compound & system & method & remark & shortest Ga–N bond [Å] & longest Ga–N bond length [Å] & d(Ga–N_ads) [Å] \\
\hline
clean (10$\bar{1}$0) surface of GaN & surface Ga atom (bonded to 3 N, and to N of the adsorbate; level with the adsorbate-free surface's top heavy atom) beside intact adsorbed SiMe3(NMe2), coverage 1.01 per nm² & r²SCAN+rVV10 & at best metastable, as a reacted form is lower & 1.85 & 1.96 & 2.11 \\